At the HSE06 level, Sn on Hf's site next to interstitial H in monoclinic HfO2 [P21/c] (charge 0, spin 1/2, about C1 symmetry, nucleus: O with 3 Hf at 2.11 to 2.25 Å and 1 Sn at 2.18 Å, 2.18 Å from the atom with the most spin) (remark: this charge is never the stable one) shows a principal ¹⁷O hyperfine value (smallest in size) of -44.4 MHz, a principal ¹⁷O hyperfine value (middle in size) of -44.6 MHz, a principal ¹⁷O hyperfine value (largest in size) of -62.8 MHz and a core-polarization part of the isotropic ¹⁷O hyperfine coupling of 4.08 MHz.
At the optB88-vdW//rev-vdW-DF2 level, acac loss from adsorbed RhO(acac), giving RhO* + acac*, on Rh(111) (acac: acetylacetonate) (remark: this method puts whole depositions too far uphill) shows a reaction energy (each species adsorbed separately) of 0.81 eV.
At the HSE06 level, substitutional Cl on the S site in a freestanding puckered GeS monolayer (remark: the same atoms are lower as another defect; not checked against measurements) shows a formation energy when neutral (from Cl2 gas and α-S) of 0.71 eV.
In experiments on WSi2 (I4/mmm), the formation enthalpy is -22 kcal/mol, or -0.318 eV/atom (C11 tetragonal). At the rev-vdW-DF2 level, tetragonal WSi2 [I4/mmm, no. 139] shows a formation energy of -0.29 eV per atom.
At the r²SCAN level, a Ga atom (bonded to 4 O; 2.51 Å from the defect) at interstitial H (charge -1; as a hydroxyl; nearest metals Ga at 2.4 Å, Ga at 2.5 Å, Zn at 2.5 Å, Ga at 2.8 Å and In at 2.8 Å) in amorphous phase of InGaZnO4 (3 K/ps quench) (remark: such values missed their lab check; a learned potential made the glass; the structure isn't a minimum in HSE06; metals trap two of the electrons, and in HSE06 such forms are almost never as stable as charge +1; includes a lasting rearrangement of the glass; the sign means little, as η is near 1) shows a quadrupole coupling C_Q of ⁷¹Ga of -12.9 MHz and a field-gradient asymmetry η of 0.91.
According to RPBE, Co_Sc in L12 Al3Sc (remark: not checked against measurements) has a lowest principal value of the elastic dipole (positive if it expands the crystal) of -5.2 eV, a middle principal value of the elastic dipole (positive if it expands the crystal) of -5.2 eV and a highest principal value of the elastic dipole (positive if it expands the crystal) of 0.6 eV.
According to scalar-relativistic LDA, an isolated Fe⁰–Rh⁰ atom pair (lowest-energy state found, zero impact parameter, as a function of c.m. collision energy) (remark: not checked against measurements) has a distance of closest approach (at 1 eV) of 1.547 Å, a distance of closest approach (at 3 eV) of 1.497 Å, a distance of closest approach (at 10 eV) of 1.380 Å, a distance of closest approach (at 30 eV) of 1.216 Å, a distance of closest approach (at 100 eV) of 1.005 Å and a distance of closest approach (at 300 eV) of 0.801 Å.
At the PBE0-D3(BJ)//ωB97X-D3(BJ) level, the gas-phase dissociative ionization e⁻ + Hf(tBu)Cl3 → Hf(tBu)Cl2⁺ (rearranged) + Cl + 2 e⁻ (remark: not checked against measurements) shows a thermochemical threshold energy at 0 K of 11.82 eV.
At the HSE06 level, interstitial Na in WO3 [P21/c] (with the pure elements as reservoirs) (remark: a lower state may be missing; not checked against measurements) shows a formation energy with Fermi level in mid gap of -3.55 eV, a most stable charge with Fermi level in mid gap of 1 e, a formation energy with Fermi level at valence band top (charge +1) of -5.11 eV and a formation energy with Fermi level at valence band top (charge 0) of -2.13 eV.
At the r²SCAN+rVV10 level, a freestanding Hf0.5Zr0.5O2 membrane with (111) faces and 5 cation layers, derived from the polar oIII polymorph (Pca2_1) (polarized along c, alternating planes of hafnium and zirconium, 1 oxygen per 45 Å² of each face exchanged for 2 chlorine apiece) (remark: not checked against measurements; includes the effect of the field from its faces' net charge; it may have no barrier to the lower form; only metastable) shows an excess energy per surface area (mean of both faces, relative to the crystal and free HCl and H2O at 0 K) of 0.965 J/m², an energy relative to the bulk monoclinic (P21/c) phase and free HCl and H2O at 0 K of 312.1 meV per cation, an energy change from the bare film (per O replaced by 2 Cl, taking up HCl and giving off H2O, negative if favorable) of -1.975 eV and an energy above the lowest structure found for this film of 12 meV per cation.
At the r²SCAN ΔSCF on r²SCAN+rVV10 geometries level, a Si atom (in C6H16NSi; bonded to N and 2 C, and to O of the surface) of the adsorbed product of the step O-H* + SiMe3(NEt2) → O-SiMe2(NEt2)* + CH4 on silanol-terminated SiO2 (α-cristobalite, (101) face) with 4.9 single ≡Si–OH sites per nm² (coverage 0.61 × 10¹⁴ cm⁻²) (remark: not checked against measurements; the product may have lower forms) shows a core-level Si 2p3/2 binding-energy shift (relative to Si bonded to N and 3 C in gaseous SiMe3(NEt2)) of 1.16 eV, an initial-state part of the Si 2p3/2 shift (relative to Si bonded to N and 3 C in gaseous SiMe3(NEt2)) of 1.62 eV and a final-state (screening) part of the Si 2p3/2 shift (relative to Si bonded to N and 3 C in gaseous SiMe3(NEt2)) of -0.46 eV.
According to ωB97M-V//ωB97X-D3(BJ), gaseous In(NMe2) (name: (dimethylamido)indium) has a N 2p share of the orbital emptied by vertical ionization of 72 %, a H 1s share of the orbital emptied by vertical ionization of 18 %, a In 5p share of the orbital emptied by vertical ionization of 7 % and a root-mean-square radius of the orbital emptied by vertical ionization of 1.5 Å.
At the PBEsol level, a 4-atom Cu cluster on bare InP(110) (lowest form found, unreacted with the surface) (remark: the same calculation in r2SCAN+rVV10 missed its lab check; an atom lies within the surface; may include a change of the surface itself; includes the cost of raising sunken adatoms to the surface; rests on an intact structure that is metastable against reacting with the surface) shows an energy to detach one atom as an isolated adatom of 0.97 eV.
According to r²SCAN on HSE06 geometries, a H_i-Fe_i pair in diamond cubic Si [Fd-3m, no. 227] (net charge +1, S = 1 spin state, roughly Cs-symmetric) has a net spin on all the Fe atoms of 2.10 electrons, a net spin on all the H atoms of -0.05 electrons and a net spin on all the Si atoms of -0.05 electrons.
At the PBEsol on rescaled r²SCAN geometries level, an unsupported (010) film with a thickness of 0.67 nm, made of NiSi [Pnma, no. 62] (slab of 4 atomic layers, ordered H adlayer (3.5 atoms/nm²) on the top surface, 300 K, transport along [100]) (remark: not checked against measurements) shows a ballistic conductance per width (Fermi level shifted by -0.2 eV) of 3.40 G₀/nm, a ballistic conductance per width (Fermi level shifted by -0.1 eV) of 3.84 G₀/nm, a ballistic conductance per width (Fermi level shifted by +0.1 eV) of 4.13 G₀/nm and a ballistic conductance per width (Fermi level shifted by +0.2 eV) of 5.04 G₀/nm.
At the B2GP-PLYP-D3(BJ)//ωB97X-D3(BJ) level, the gas-phase ion-pair formation e⁻ + SnHEt → SnH⁻ + C2H5⁺ + e⁻ (remark: not checked against measurements) shows a thermochemical threshold energy at 0 K of 9.10 eV.